| Compound | System | Functional | Remark | Result |
|---|---|---|---|---|
| CuInP2Se6 monolayer isostructural with monolayer CuInP2S6 | at +1% biaxial strain, in a form with the mobile ion in the middle plane, moved towards the other metal, on the polar form's lattice | r2SCAN+rVV10 | not checked against measurements | energy difference ΔE vs. the polar structure 106.47 meV per 10-atom cell |
| AgLaP2Se6 monolayer isostructural with monolayer CuInP2S6 | lowest structure found in 1×2 supercell search, polar lattice, SG P1 | r2SCAN+rVV10 | not checked against measurements; only roughly relaxed, and may have returned to the polar or another known form | energy difference ΔE vs. the polar structure -71 meV per 10-atom cell; magnitude of ΔV across it 0.14 V; distance between the top and bottom atomic planes 4.17 Å |
| AgAlP2S6 monolayer isostructural with monolayer CuInP2S6 | high-symmetry nonpolar form, at the FE lattice parameters | PBEsol | not checked against measurements; it has no polar well | energy difference ΔE vs. the polar structure 0.0 meV per 10-atom cell |